Computed values

| Formula | Space group | System | Functional | Remark | Result |
|---|---|---|---|---|---|
| Au2CdTe2 | P21/m | - | DFT (r2SCAN) | - | electronic DOS in a window of about ±0.2 eV centered on the Fermi energy 0.380 states/eV per atom |
| Mn5Ir4 | I4/mmm | - | HSE12s | not the ground state | magnetic moment 2.35 μ_B/atom |
| Pd7Sn3 | C2/m | (001) in-plane biaxial strain of +2% | DFT (r2SCAN) | - | electronic DOS in a window of about ±0.2 eV centered on the Fermi energy 0.407 states/eV per atom; energy relative to the unstrained structure 6.417 meV/atom; average in-plane stress (tensile positive) 3.207 GPa |
| UAuSb2 | P4/nmm | +1% biaxial strain in the (001) plane | DFT (PBEsol) | - | electronic DOS in a window of about ±0.4 eV centered on the Fermi energy 1.674 states/eV per atom; energy relative to the unstrained structure 2.296 meV/atom; average in-plane stress (tensile positive) 1.478 GPa |
| La2MnO4 | Fmmm | - | DFT (PBEsol) | doubtful: it relaxed to a cell whose proportions differ from the given one's by over 8% | E_form -2.85 eV atom⁻¹ |
| HfZrTi2Se8 | - | sheet, ε_yy = +1%, other strain components zero, y in-plane and ⊥ shortest lattice vector | MS2 | - | calculated direct band gap 0.233 eV |
| W2Mo2S5Te3 | P3m1 | -2.4% strain along [11-20], no Poisson relaxation | BEEF-vdW | - | energy relative to the unstrained structure 7.408 meV/atom; uniaxial tensile stress (negative in compression) -4.539 GPa |
| PtO2F | C2221 | - | DFT (r2SCAN) | without LO-TO splitting | highest-frequency Γ mode without LO–TO splitting 1004 cm^-1 |